Relaxed structures from a DFT study of Cl on C's site next to vanadium (V, which isn't a vacancy) on Si's site in SiC (P63mc)

They can include metastable forms and reference structures, such as a clean host or a free molecule. Learned potentials proposed many of the starting structures, and made any amorphous part.

A periodic cell (C199ClSi199V, charge +2, net moment 2 μB), relaxed in DD-r2SCAN (15.1% exact exchange):
400
Lattice="15.3472 0 0 -7.6736 13.291 0 0 0 20.0951" pbc="T T T"
Si 0 -0.001 0.004
Si 3.069 0 0.005
Si 6.138 -0.001 0.004
Si 9.209 0 0.001
Si 12.276 0 0.001
Si -1.537 2.659 0.003
Si 1.535 2.659 0.004
Si 4.602 2.659 0.004
Si 7.674 2.659 0.003
Si 10.742 2.659 0.002
Si -3.07 5.317 0.002
Si -0.001 5.318 0.001
Si 3.069 5.32 0
Si 6.139 5.318 0.001
Si 9.208 5.317 0.002
Si -4.605 7.974 0.003
Si -1.534 7.974 0.001
Si 1.535 7.975 0
Si 4.603 7.975 0
Si 7.672 7.974 0.001
Si -6.14 10.634 0.004
Si -3.069 10.634 0.004
Si 0.002 10.632 0
Si 3.069 10.633 0
Si 6.136 10.632 0
C 0.002 -0.001 1.887
C 3.069 0 1.887
C 6.136 -0.001 1.887
C 9.208 0.001 1.881
C 12.277 0.001 1.881
C -1.536 2.659 1.883
C 1.536 2.657 1.887
C 4.602 2.657 1.887
C 7.674 2.659 1.883
C 10.742 2.659 1.884
C -3.07 5.317 1.884
C -0.001 5.317 1.881
C 3.069 5.318 1.879
C 6.139 5.317 1.881
C 9.208 5.317 1.884
C -4.605 7.974 1.883
C -1.535 7.974 1.881
C 1.534 7.975 1.881
C 4.603 7.975 1.881
C 7.673 7.974 1.881
C -6.139 10.636 1.887
C -3.07 10.636 1.887
C 0.001 10.633 1.879
C 3.069 10.633 1.881
C 6.137 10.633 1.879
Si -0.003 1.774 2.51
Si 3.069 1.768 2.519
Si 6.14 1.774 2.51
Si 9.208 1.773 2.511
Si 12.277 1.773 2.511
Si -1.536 4.431 2.511
Si 1.534 4.434 2.506
Si 4.603 4.434 2.506
Si 7.673 4.431 2.511
Si 10.742 4.431 2.512
Si -3.07 7.088 2.511
Si 0 7.089 2.509
Si 3.069 7.09 2.509
Si 6.138 7.089 2.509
Si 9.207 7.088 2.511
Si -4.605 9.745 2.51
Si -1.532 9.746 2.506
Si 1.535 9.747 2.509
Si 4.603 9.747 2.509
Si 7.67 9.746 2.506
Si -6.136 12.408 2.519
Si -3.074 12.408 2.519
Si 0.002 12.404 2.506
Si 3.069 12.405 2.509
Si 6.136 12.404 2.506
C -0.002 1.774 4.398
C 3.069 1.767 4.421
C 6.14 1.774 4.398
C 9.208 1.772 4.401
C 12.277 1.772 4.401
C -1.535 4.431 4.401
C 1.535 4.436 4.393
C 4.603 4.436 4.393
C 7.673 4.431 4.401
C 10.742 4.431 4.401
C -3.069 7.089 4.401
C 0.001 7.09 4.397
C 3.069 7.091 4.398
C 6.137 7.09 4.397
C 9.207 7.089 4.401
C -4.605 9.745 4.398
C -1.53 9.745 4.393
C 1.536 9.746 4.398
C 4.602 9.746 4.398
C 7.668 9.745 4.393
C -6.134 12.408 4.421
C -3.075 12.408 4.421
C 0.004 12.402 4.393
C 3.069 12.404 4.397
C 6.134 12.402 4.393
Si 6.15 -0.001 5.008
Si 9.21 -0.001 5.015
Si 12.275 -0.001 5.015
Si 15.335 -0.001 5.008
Si 1.53 2.669 5.008
Si 4.608 2.669 5.008
Si 7.675 2.66 5.019
Si 10.742 2.659 5.02
Si 13.81 2.66 5.019
Si -3.07 5.317 5.02
Si -0.001 5.32 5.015
Si 3.069 5.321 5.014
Si 6.138 5.32 5.015
Si 9.208 5.317 5.02
Si -1.533 7.973 5.015
Si 1.535 7.975 5.017
Si 4.603 7.975 5.017
Si 7.671 7.973 5.015
Si 10.742 7.973 5.019
Si -3.063 10.624 5.008
Si 0.003 10.631 5.015
Si 3.069 10.632 5.017
Si 6.135 10.631 5.015
Si 9.201 10.624 5.008
Si 3.069 0 5.063
C 1.527 2.683 6.884
C 4.611 2.683 6.884
C 7.675 2.66 6.907
C 10.742 2.659 6.906
C 13.81 2.66 6.907
C -3.07 5.317 6.906
C -0.001 5.323 6.901
C 3.069 5.321 6.902
C 6.139 5.323 6.901
C 9.208 5.317 6.906
C -1.53 7.971 6.901
C 1.536 7.976 6.903
C 4.602 7.976 6.903
C 7.668 7.971 6.901
C 10.742 7.973 6.907
C -3.052 10.615 6.884
C 0.003 10.631 6.902
C 3.069 10.632 6.903
C 6.135 10.631 6.902
C 9.19 10.615 6.884
C -1.51 13.285 6.884
C 1.54 13.289 6.901
C 4.598 13.289 6.901
C 7.648 13.285 6.884
C 3.069 0 7.032
Si 1.449 0.935 7.511
Si 4.689 0.936 7.511
Si 7.69 0.886 7.528
Si 10.742 0.886 7.528
Si 13.795 0.886 7.528
Si 9.21 3.546 7.532
Si 12.275 3.546 7.532
Si -0.009 3.56 7.528
Si 3.069 3.552 7.519
Si 6.147 3.56 7.528
Si -1.535 6.203 7.528
Si 1.534 6.206 7.528
Si 4.604 6.206 7.528
Si 7.673 6.203 7.528
Si 10.742 6.2 7.532
Si -3.061 8.846 7.528
Si 9.199 8.846 7.528
Si 0.002 8.859 7.528
Si 3.069 8.861 7.529
Si 6.136 8.859 7.528
Si -4.605 11.421 7.511
Si -1.529 11.516 7.519
Si 1.537 11.518 7.528
Si 4.601 11.518 7.528
Si 7.667 11.516 7.519
V 3.069 0 9.419
C 7.709 0.886 9.424
C 10.742 0.889 9.421
C 13.776 0.886 9.424
C 1.358 0.988 9.362
C 4.78 0.988 9.361
C 3.069 3.547 9.419
C 9.211 3.546 9.425
C 12.274 3.546 9.425
C -0.018 3.576 9.424
C 6.156 3.576 9.424
C -1.537 6.202 9.421
C 1.534 6.206 9.423
C 4.604 6.206 9.423
C 7.675 6.202 9.421
C 10.742 6.199 9.425
C -3.051 8.83 9.424
C 9.189 8.83 9.424
C 0.002 8.859 9.423
C 3.069 8.861 9.424
C 6.136 8.859 9.423
C -4.605 11.316 9.361
C -1.533 11.518 9.419
C 1.538 11.518 9.423
C 4.6 11.518 9.423
C 7.671 11.518 9.419
Si 6.179 0.005 10.02
Si 9.225 -0.001 10.038
Si 12.26 -0.001 10.038
Si 15.306 0.005 10.02
Si 1.51 2.691 10.02
Si 4.628 2.691 10.02
Si 7.68 2.662 10.038
Si 10.742 2.66 10.041
Si 13.805 2.662 10.038
Si -3.071 5.316 10.041
Si -0.008 5.332 10.038
Si 3.069 5.325 10.036
Si 6.145 5.332 10.038
Si 9.209 5.316 10.041
Si -1.525 7.961 10.038
Si 1.537 7.977 10.041
Si 4.601 7.977 10.041
Si 7.663 7.961 10.038
Si 10.742 7.967 10.038
Si -3.054 10.596 10.02
Si 0.007 10.629 10.036
Si 3.069 10.63 10.041
Si 6.131 10.629 10.036
Si 9.192 10.596 10.02
Cl 3.069 0 11.767
C 6.17 0.004 11.927
C 9.222 0.004 11.928
C 12.263 0.004 11.928
C 15.315 0.004 11.927
C -1.534 2.658 11.93
C 1.515 2.684 11.927
C 4.622 2.684 11.927
C 7.672 2.658 11.93
C 10.742 2.66 11.929
C -0.011 5.327 11.928
C 3.069 5.323 11.93
C 6.149 5.327 11.928
C 9.209 5.316 11.929
C 12.276 5.316 11.929
C -4.605 7.976 11.93
C -1.531 7.961 11.928
C 1.534 7.975 11.93
C 4.604 7.975 11.93
C 7.669 7.961 11.928
C -3.057 10.604 11.927
C 0.005 10.63 11.93
C 3.069 10.633 11.93
C 6.133 10.63 11.93
C 9.195 10.604 11.927
Si -0.018 1.782 12.578
Si 6.155 1.782 12.578
Si 9.213 1.776 12.561
Si 12.271 1.776 12.561
Si -1.541 4.434 12.561
Si 7.679 4.434 12.561
Si 10.742 4.431 12.559
Si 1.514 4.48 12.565
Si 4.623 4.48 12.565
Si -3.07 7.082 12.561
Si 0.002 7.091 12.564
Si 3.069 7.098 12.561
Si 6.135 7.091 12.564
Si 9.208 7.082 12.561
Si -4.605 9.727 12.578
Si -1.502 9.705 12.565
Si 1.542 9.742 12.561
Si 4.595 9.742 12.561
Si 7.64 9.705 12.565
Si 0.052 12.398 12.564
Si 3.069 12.402 12.564
Si 6.086 12.398 12.565
Si 3.069 2.108 12.658
Si -6.43 12.237 12.658
Si -2.779 12.237 12.658
C 10.742 4.431 14.449
C 3.069 7.09 14.45
C 1.535 9.746 14.45
C 4.602 9.746 14.45
C -0.002 1.774 14.458
C 3.069 1.788 14.454
C 6.14 1.774 14.459
C 9.209 1.772 14.45
C 12.276 1.772 14.45
C -1.536 4.432 14.45
C 1.532 4.436 14.452
C 4.606 4.436 14.452
C 7.673 4.432 14.45
C -3.069 7.088 14.45
C 0 7.09 14.452
C 6.137 7.09 14.452
C 9.207 7.088 14.45
C -4.605 9.745 14.458
C -1.532 9.743 14.452
C 7.669 9.743 14.452
C -6.153 12.397 14.454
C -3.056 12.397 14.454
C 0.005 12.404 14.452
C 3.069 12.404 14.452
C 6.132 12.404 14.452
Si 3.069 0 15.062
Si 6.166 0.012 15.097
Si 9.216 0.004 15.08
Si 12.269 0.004 15.08
Si 15.319 0.012 15.097
Si 1.51 2.677 15.097
Si 4.628 2.677 15.097
Si 7.684 2.665 15.08
Si 10.742 2.661 15.075
Si 13.801 2.665 15.08
Si -0.007 5.322 15.08
Si 3.069 5.326 15.081
Si 6.145 5.322 15.08
Si 9.21 5.315 15.075
Si 12.275 5.315 15.075
Si -1.534 7.966 15.08
Si 1.535 7.975 15.077
Si 4.603 7.975 15.077
Si 7.672 7.966 15.08
Si 10.742 7.962 15.08
Si -3.066 10.603 15.097
Si 0.007 10.629 15.081
Si 3.069 10.632 15.077
Si 6.13 10.629 15.081
Si 9.204 10.603 15.097
C 3.069 0 16.933
C 6.14 0 16.962
C 9.208 0.001 16.958
C 12.277 0.001 16.958
C 15.345 0 16.962
C -1.536 2.659 16.958
C 1.534 2.66 16.962
C 4.604 2.66 16.962
C 7.674 2.659 16.958
C 10.742 2.659 16.956
C -3.07 5.317 16.956
C -0.001 5.317 16.958
C 3.069 5.318 16.957
C 6.139 5.317 16.958
C 9.208 5.317 16.956
C -4.605 7.974 16.958
C -1.535 7.974 16.958
C 1.534 7.975 16.955
C 4.603 7.975 16.955
C 7.673 7.974 16.958
C -3.069 10.632 16.962
C 0 10.633 16.957
C 3.069 10.633 16.955
C 6.138 10.633 16.957
C 9.206 10.632 16.962
Si 1.532 0.888 17.589
Si 4.606 0.888 17.589
Si 7.679 0.889 17.593
Si 10.742 0.889 17.589
Si 13.806 0.889 17.593
Si -0.006 3.548 17.593
Si 6.144 3.548 17.593
Si 9.21 3.546 17.589
Si 12.275 3.546 17.589
Si 3.069 3.551 17.593
Si -1.537 6.202 17.589
Si 1.533 6.205 17.589
Si 4.605 6.205 17.589
Si 7.675 6.202 17.589
Si 10.742 6.2 17.589
Si -3.069 8.855 17.593
Si 0.001 8.859 17.589
Si 3.069 8.861 17.588
Si 6.137 8.859 17.589
Si 9.207 8.855 17.593
Si -4.605 11.517 17.589
Si -1.53 11.516 17.593
Si 1.537 11.519 17.589
Si 4.601 11.519 17.589
Si 7.668 11.516 17.593
C 1.537 0.885 19.472
C 4.601 0.885 19.472
C 7.672 0.886 19.477
C 10.742 0.887 19.474
C 13.813 0.886 19.477
C 0 3.544 19.477
C 3.069 3.545 19.475
C 6.138 3.544 19.477
C 9.208 3.545 19.475
C 12.277 3.545 19.475
C -1.536 6.202 19.474
C 1.534 6.203 19.473
C 4.604 6.203 19.473
C 7.674 6.202 19.474
C 10.742 6.203 19.475
C -3.07 8.862 19.477
C -0.001 8.861 19.473
C 3.069 8.861 19.473
C 6.138 8.861 19.473
C 9.208 8.862 19.477
C -4.605 11.522 19.472
C -1.535 11.519 19.475
C 1.535 11.52 19.473
C 4.603 11.52 19.473
C 7.673 11.519 19.475

A periodic cell (C199ClSi199V, charge +1, net moment 3 μB), relaxed in DD-r2SCAN (15.1% exact exchange):
400
Lattice="15.3472 0 0 -7.6736 13.291 0 0 0 20.0951" pbc="T T T"
Si 0 -0.001 0.003
Si 3.069 0.001 0.004
Si 6.138 0 0.004
Si 9.21 0 0.002
Si 12.277 0 0.001
Si -1.536 2.659 0.002
Si 1.535 2.658 0.003
Si 4.603 2.658 0.003
Si 7.675 2.66 0.003
Si 10.743 2.659 0.002
Si -3.07 5.316 0.002
Si -0.001 5.317 0.001
Si 3.069 5.319 -0.001
Si 6.139 5.318 0
Si 9.208 5.317 0.001
Si -4.605 7.973 0.003
Si -1.534 7.973 0.002
Si 1.535 7.975 -0.001
Si 4.603 7.975 -0.001
Si 7.673 7.974 0
Si -6.14 10.634 0.003
Si -3.069 10.634 0.004
Si 0.002 10.632 0.001
Si 3.069 10.633 -0.001
Si 6.136 10.632 -0.001
C 0.001 -0.001 1.886
C 3.068 0.001 1.887
C 6.136 0 1.887
C 9.209 0.001 1.882
C 12.277 0.001 1.881
C -1.536 2.659 1.883
C 1.536 2.657 1.886
C 4.601 2.658 1.887
C 7.673 2.66 1.884
C 10.742 2.659 1.884
C -3.071 5.317 1.884
C -0.001 5.317 1.881
C 3.069 5.318 1.879
C 6.139 5.317 1.881
C 9.208 5.317 1.883
C -1.535 7.974 1.882
C 1.534 7.975 1.881
C 4.603 7.975 1.881
C 7.673 7.974 1.881
C 10.742 7.974 1.884
C -6.14 10.636 1.887
C -3.071 10.636 1.887
C 0.001 10.632 1.88
C 3.069 10.633 1.881
C 6.137 10.633 1.879
Si -0.003 1.774 2.51
Si 3.069 1.768 2.519
Si 6.14 1.774 2.511
Si 9.208 1.773 2.511
Si 12.276 1.773 2.511
Si -1.536 4.431 2.511
Si 1.534 4.434 2.506
Si 4.603 4.434 2.506
Si 7.673 4.432 2.511
Si 10.742 4.431 2.512
Si -3.07 7.088 2.511
Si 0 7.089 2.509
Si 3.069 7.09 2.509
Si 6.137 7.09 2.509
Si 9.207 7.089 2.511
Si -4.605 9.745 2.511
Si -1.533 9.746 2.507
Si 1.535 9.747 2.51
Si 4.602 9.747 2.509
Si 7.67 9.746 2.506
Si -6.136 12.408 2.519
Si -3.074 12.408 2.52
Si 0.002 12.404 2.507
Si 3.069 12.405 2.509
Si 6.135 12.404 2.506
C -0.003 1.774 4.397
C 3.068 1.768 4.419
C 6.139 1.774 4.398
C 9.208 1.773 4.4
C 12.276 1.773 4.401
C -1.536 4.432 4.401
C 1.534 4.437 4.392
C 4.603 4.437 4.392
C 7.672 4.432 4.401
C 10.742 4.431 4.402
C -3.07 7.089 4.4
C 0 7.09 4.397
C 3.068 7.091 4.398
C 6.136 7.09 4.397
C 9.206 7.089 4.401
C -4.606 9.745 4.398
C -1.531 9.745 4.392
C 1.535 9.747 4.398
C 4.602 9.746 4.398
C 7.667 9.745 4.392
C -6.135 12.408 4.419
C -3.076 12.409 4.419
C 0.003 12.402 4.392
C 3.069 12.404 4.397
C 6.133 12.402 4.392
Si 6.149 -0.001 5.011
Si 9.209 -0.001 5.016
Si 12.274 -0.001 5.017
Si 15.334 -0.001 5.009
Si 1.529 2.67 5.009
Si 4.607 2.67 5.009
Si 7.674 2.66 5.02
Si 10.742 2.659 5.021
Si 13.809 2.66 5.02
Si -3.071 5.317 5.021
Si -0.001 5.32 5.017
Si 3.068 5.321 5.016
Si 6.138 5.32 5.017
Si 9.207 5.317 5.021
Si -1.534 7.974 5.016
Si 1.534 7.976 5.019
Si 4.602 7.976 5.018
Si 7.67 7.974 5.017
Si 10.742 7.973 5.02
Si -3.064 10.625 5.011
Si 0.002 10.632 5.017
Si 3.068 10.633 5.019
Si 6.134 10.632 5.016
Si 9.2 10.625 5.009
Si 3.068 0.001 5.064
C 9.213 -0.001 6.898
C 1.526 2.685 6.882
C 4.609 2.684 6.882
C 7.674 2.661 6.906
C 10.741 2.659 6.906
C 13.809 2.66 6.906
C -3.071 5.317 6.906
C -0.002 5.324 6.901
C 3.068 5.322 6.902
C 6.138 5.324 6.901
C 9.207 5.317 6.906
C -1.531 7.971 6.898
C 1.535 7.976 6.903
C 4.601 7.976 6.904
C 7.667 7.972 6.901
C 10.741 7.973 6.906
C -3.054 10.616 6.883
C 0.002 10.632 6.902
C 3.068 10.632 6.903
C 6.134 10.632 6.902
C 9.188 10.616 6.882
C -1.512 13.286 6.883
C 4.596 13.289 6.901
C 7.647 13.285 6.882
C 3.066 0.002 7.022
Si 1.45 0.935 7.51
Si 4.683 0.934 7.512
Si 7.689 0.887 7.53
Si 10.74 0.886 7.531
Si 13.794 0.887 7.529
Si 9.209 3.546 7.534
Si 12.274 3.547 7.533
Si -0.01 3.56 7.529
Si 3.068 3.551 7.521
Si 6.145 3.558 7.53
Si -1.536 6.205 7.531
Si 1.533 6.207 7.53
Si 4.603 6.206 7.53
Si 7.672 6.203 7.53
Si 10.742 6.201 7.534
Si -3.062 8.847 7.53
Si 9.199 8.848 7.53
Si 0 8.859 7.53
Si 3.067 8.862 7.532
Si 6.135 8.86 7.53
Si -4.607 11.427 7.512
Si -1.532 11.517 7.526
Si 1.536 11.52 7.53
Si 4.599 11.519 7.53
Si 7.667 11.517 7.521
V 3.062 0.004 9.444
C 7.709 0.888 9.419
C 10.74 0.889 9.421
C 13.773 0.887 9.423
C 1.351 0.992 9.353
C 4.773 0.99 9.355
C 3.067 3.548 9.419
C 9.21 3.547 9.425
C 12.272 3.547 9.425
C -0.02 3.578 9.423
C 6.154 3.576 9.424
C -1.538 6.204 9.421
C 1.533 6.207 9.423
C 4.603 6.207 9.424
C 7.674 6.202 9.422
C 10.741 6.2 9.425
C -3.053 8.829 9.419
C 9.189 8.832 9.424
C 0.001 8.857 9.42
C 3.068 8.862 9.424
C 6.135 8.86 9.424
C -4.609 11.321 9.355
C -1.536 11.52 9.422
C 1.538 11.52 9.42
C 4.6 11.519 9.423
C 7.669 11.519 9.419
Si 6.174 0.014 10.027
Si 12.258 0 10.041
Si 15.306 0.008 10.022
Si 1.507 2.69 10.022
Si 4.626 2.687 10.023
Si 7.678 2.66 10.041
Si 10.741 2.659 10.043
Si 13.804 2.663 10.039
Si -3.071 5.318 10.043
Si -0.009 5.334 10.041
Si 3.067 5.325 10.038
Si 6.144 5.331 10.041
Si 9.208 5.316 10.043
Si -1.527 7.965 10.047
Si 1.534 7.978 10.044
Si 4.6 7.977 10.043
Si 7.664 7.963 10.041
Si 10.744 7.97 10.041
Si -3.063 10.596 10.027
Si 0.008 10.628 10.038
Si 3.067 10.632 10.044
Si 6.131 10.631 10.038
Si 9.194 10.599 10.023
Si 1.547 13.289 10.047
Cl 3.058 0.007 11.788
C 6.188 0.037 11.904
C 12.264 0.003 11.929
C 15.31 0.005 11.926
C -1.537 2.66 11.929
C 1.512 2.688 11.926
C 4.617 2.686 11.927
C 7.675 2.663 11.931
C 10.741 2.66 11.93
C -0.01 5.327 11.929
C 3.069 5.323 11.93
C 6.147 5.326 11.929
C 9.208 5.316 11.93
C 12.275 5.317 11.93
C -1.526 7.964 11.934
C 1.537 7.971 11.931
C 4.604 7.975 11.931
C 7.669 7.963 11.929
C 10.739 7.971 11.931
C -3.077 10.572 11.904
C 0.024 10.619 11.915
C 3.074 10.633 11.931
C 6.133 10.63 11.93
C 9.191 10.608 11.927
C 1.549 13.289 11.934
Si -0.018 1.782 12.572
Si 6.153 1.778 12.567
Si 9.211 1.769 12.56
Si 12.27 1.775 12.559
Si 3.065 2.074 12.643
Si -1.541 4.436 12.559
Si 7.68 4.432 12.56
Si 10.742 4.431 12.558
Si 1.515 4.476 12.563
Si 4.619 4.472 12.563
Si -3.065 7.088 12.56
Si 0 7.093 12.563
Si 3.069 7.096 12.56
Si 6.136 7.09 12.563
Si 9.21 7.083 12.56
Si -4.602 9.731 12.567
Si -1.508 9.74 12.568
Si 1.545 9.741 12.554
Si 4.597 9.744 12.56
Si 7.645 9.713 12.563
Si -6.403 12.258 12.643
Si 0.019 12.386 12.568
Si 3.066 12.403 12.563
Si 6.09 12.399 12.563
Si -2.559 12.111 12.74
C 10.743 4.431 14.449
C 1.537 9.746 14.447
C -0.002 1.774 14.456
C 3.068 1.788 14.451
C 6.14 1.771 14.456
C 9.21 1.773 14.451
C 12.277 1.772 14.45
C -1.535 4.431 14.45
C 1.533 4.435 14.452
C 4.606 4.435 14.452
C 7.674 4.431 14.451
C -3.069 7.087 14.451
C 0.002 7.087 14.453
C 3.07 7.09 14.45
C 6.138 7.089 14.452
C 9.208 7.088 14.451
C -4.602 9.746 14.456
C -1.531 9.735 14.461
C 4.604 9.746 14.45
C 7.67 9.743 14.452
C -6.153 12.398 14.451
C -3.051 12.394 14.484
C 0.013 12.408 14.461
C 3.072 12.404 14.453
C 6.134 12.404 14.452
Si 6.166 0.006 15.106
Si 9.217 0.003 15.08
Si 12.271 0.002 15.077
Si 15.324 0.01 15.091
Si 1.515 2.673 15.091
Si 4.627 2.671 15.089
Si 7.681 2.661 15.076
Si 10.742 2.66 15.073
Si 13.802 2.664 15.077
Si -0.005 5.322 15.077
Si 3.07 5.324 15.077
Si 6.145 5.321 15.077
Si 9.21 5.316 15.073
Si 12.275 5.317 15.073
Si -1.533 7.965 15.08
Si 1.535 7.976 15.073
Si 4.603 7.975 15.074
Si 7.673 7.968 15.077
Si 10.744 7.966 15.076
Si -3.061 10.607 15.106
Si 0.004 10.63 15.076
Si 3.068 10.632 15.073
Si 6.132 10.629 15.077
Si 9.208 10.607 15.089
Si -4.598 13.287 15.056
C 3.068 0.001 16.937
C -0.001 0 16.96
C 6.144 0.002 16.973
C 9.211 0.002 16.962
C 12.278 0.001 16.958
C -1.535 2.659 16.957
C 1.534 2.659 16.96
C 4.604 2.659 16.96
C 7.674 2.659 16.958
C 10.743 2.659 16.956
C -3.07 5.316 16.956
C -0.001 5.316 16.958
C 3.069 5.317 16.956
C 6.139 5.317 16.957
C 9.209 5.316 16.956
C -4.604 7.974 16.958
C -1.535 7.971 16.962
C 1.535 7.975 16.955
C 4.604 7.975 16.955
C 7.674 7.974 16.957
C -6.14 10.633 16.96
C -3.069 10.627 16.973
C 0.001 10.632 16.959
C 3.069 10.633 16.955
C 6.138 10.633 16.956
Si 1.534 0.886 17.587
Si 4.605 0.886 17.588
Si 7.681 0.889 17.596
Si 10.744 0.888 17.589
Si 13.808 0.888 17.591
Si -0.004 3.547 17.591
Si 3.07 3.549 17.59
Si 6.143 3.547 17.59
Si 9.21 3.546 17.587
Si 12.275 3.546 17.587
Si -1.536 6.201 17.589
Si 1.533 6.205 17.586
Si 4.605 6.204 17.586
Si 7.675 6.202 17.587
Si 10.743 6.201 17.587
Si -3.069 8.853 17.596
Si 0.001 8.859 17.587
Si 3.069 8.861 17.585
Si 6.138 8.859 17.586
Si 9.209 8.856 17.59
Si -4.604 11.518 17.588
Si -1.529 11.516 17.595
Si 1.536 11.519 17.587
Si 4.602 11.519 17.586
Si 7.67 11.516 17.59
C 1.536 0.886 19.473
C 4.601 0.885 19.474
C 7.674 0.887 19.48
C 10.744 0.888 19.475
C 13.813 0.886 19.476
C 0 3.544 19.476
C 3.069 3.545 19.475
C 6.138 3.544 19.476
C 9.208 3.545 19.475
C 12.277 3.545 19.474
C -1.536 6.201 19.475
C 1.534 6.203 19.473
C 4.604 6.203 19.473
C 7.674 6.202 19.473
C 10.743 6.202 19.475
C -3.07 8.86 19.48
C 0 8.86 19.474
C 3.069 8.861 19.473
C 6.139 8.861 19.473
C 9.208 8.862 19.476
C -4.605 11.522 19.474
C -1.534 11.519 19.479
C 1.535 11.52 19.474
C 4.603 11.52 19.473
C 7.673 11.519 19.475
